Computed values

PBE gives Zr2Fe3Ge (P63/mmc) a density of states N(E) averaged over approximately E$_F$ ± 0.4 eV of 0.636 states/eV per atom, a spin polarization P close to the Fermi level of -6.76 % and a largest local spin magnetic moment μ$_{spin}$ of 1.766 Bohr magnetons. PBEsol gives Ba$_3$MgSi$_8$ (Cmmm) a density of states N(E) averaged over approximately E$_F$ ± 0.4 eV of 0.520 states/eV per atom. PBEsol predicts that H$_3$Cu$_2$O$_3$Cl (R$\bar{3}$m) (ε$_{biax}$ = +2.4% in the (10$\bar{1}$0) plane) has a density of states N(E) averaged over approximately E$_F$ ± 0.4 eV of 0.411 states/eV per atom, a strain energy per atom of 3.118 meV/atom and a direction-averaged in-plane stress σ$_{ip}$ (positive for tension) of 2.228 GPa. r2SCAN predicts that Re$_3$P (I$\bar{4}$2m) has a density of states N(E) averaged over approximately E$_F$ ± 0.4 eV of 0.566 states/eV per atom. MS2 gives simple cubic Sn (remark: doubtful) a density of states N(E) averaged over approximately E$_F$ ± 0.4 eV of 0.542 states/eV per atom. PBE gives Nb$_3$AlC$_2$ (P6$_3$/mmc) a density of states N(E) averaged over approximately E$_F$ ± 0.4 eV of 0.302 states/eV per atom. r2SCAN gives SrMg$_4$Ti (P$\bar{6}$m2) a density of states N(E) averaged over approximately E$_F$ ± 0.4 eV of 0.722 states/eV per atom, a spin polarization P close to the Fermi level of -8.97 % and a largest local spin magnetic moment μ$_{spin}$ of 1.165 Bohr magnetons. r2SCAN gives In (I4/mmm) a density of states N(E) averaged over approximately E$_F$ ± 0.4 eV of 0.455 states/eV per atom and a maximum phonon frequency at Γ (simulation cell) of 90.52 cm^-1. r2SCAN+D3(BJ)-ATM gives δ-MoN (P6$_3$mc) (uniaxial strain ε = -3% along [0001]) (remark: doubtful: the average over energy may be far from the value at the Fermi level itself, and can even change the other way) a density of states N(E) averaged over approximately E$_F$ ± 0.4 eV of 0.348 states/eV per atom. PBEsol predicts that V$_2$Al$_5$ (P4/mbm) ([100] axis strained by +1%, remaining dimensions unchanged) has a density of states N(E) averaged over approximately E$_F$ ± 0.4 eV of 0.609 states/eV per atom, a strain energy per atom of 1.156 meV/atom and a stress along the uniaxial loading direction (positive for tension) of 2.321 GPa. SCAN predicts that Mn3Cu3ZnAl5 (P4mm) has a density of states N(E) averaged over approximately E$_F$ ± 0.4 eV of 0.377 states/eV per atom, a spin polarization P close to the Fermi level of -11.73 % and a largest local spin magnetic moment μ$_{spin}$ of 3.039 Bohr magnetons. PBE gives Pb$_3$HfNb$_2$O$_9$ (Cmmm) a density of states N(E) averaged over approximately E$_F$ ± 0.4 eV of 0.322 states/eV per atom. r2SCAN predicts that Ti$_2$TaNbSi$_8$ (Pm) has a density of states N(E) averaged over approximately E$_F$ ± 0.4 eV of 0.374 states/eV per atom. PBE predicts that Ta4Nb3C7 (R-3m) (+1.5% biaxial strain in the (0001) plane) has a density of states N(E) averaged over approximately E$_F$ ± 0.4 eV of 0.336 states/eV per atom. WC gives Mo$_5$B$_2$Si (I4/mcm) (P = 15 GPa) a density of states N(E) averaged over approximately E$_F$ ± 0.4 eV of 0.579 states/eV per atom. rev-vdW-DF2 predicts that HfZrTi$_4$N$_6$ (C2) (shear strain of +1.12% between the [001] and [010] directions) has a density of states N(E) averaged over approximately E$_F$ ± 0.4 eV of 0.410 states/eV per atom. PBEsol gives MnS$_2$ (Fd$\bar{3}$m) (uniaxial strain ε = +0.75% along [111]) a density of states N(E) averaged over approximately E$_F$ ± 0.4 eV of 0.393 states/eV per atom, a spin polarization P close to the Fermi level of -9.78 %, a largest local spin magnetic moment μ$_{spin}$ of 2.646 Bohr magnetons, a strain energy per atom of 0.130 meV/atom and a stress along the uniaxial loading direction (positive for tension) of 0.392 GPa. In experiments on unstrained MnS2 (pyrite, Pa-3), the ordered moment is 5 μB (for Mn). rev-vdW-DF2 gives ordered MoSe$_{0.5}$Te$_{1.5}$ (P2$_1$/m) a density of states N(E) averaged over approximately E$_F$ ± 0.4 eV of 0.365 states/eV per atom. WC gives ZrTa$_3$Nb$_4$N$_8$ (P3m1) (P = 12 GPa) a density of states N(E) averaged over approximately E$_F$ ± 0.4 eV of 0.222 states/eV per atom. r2SCAN predicts that Ta$_3$WMo$_4$N$_4$ (P4mm) (ε$_{biax}$ = -1.5% in the (001) plane) has a density of states N(E) averaged over approximately E$_F$ ± 0.4 eV of 0.281 states/eV per atom. LDA gives ordered NiSi$_{0.25}$Ge$_{0.75}$ (P2$_1$/m) (+1.6% (010) biaxial strain, out-of-plane dimension fixed) a density of states N(E) averaged over approximately E$_F$ ± 0.4 eV of 0.301 states/eV per atom, a strain energy per atom of 7.025 meV/atom and a direction-averaged in-plane stress σ$_{ip}$ (positive for tension) of 5.340 GPa. r2SCAN+rVV10 predicts that MoAsI (Pnma) (P = 2 GPa) has a density of states N(E) averaged over approximately E$_F$ ± 0.4 eV of 0.516 states/eV per atom. TPSS predicts that Fe$_{13}$Sn$_3$ (Pm$\bar{3}$m) has a density of states N(E) averaged over approximately E$_F$ ± 0.4 eV of 0.820 states/eV per atom, a spin polarization P close to the Fermi level of -28.03 % and a largest local spin magnetic moment μ$_{spin}$ of 2.641 Bohr magnetons. LDA predicts that TiAl$_2$NbCo$_8$ (R3m) has a density of states N(E) averaged over approximately E$_F$ ± 0.4 eV of 1.353 states/eV per atom, a spin polarization P close to the Fermi level of -21.64 % and a largest local spin magnetic moment μ$_{spin}$ of 0.745 Bohr magnetons.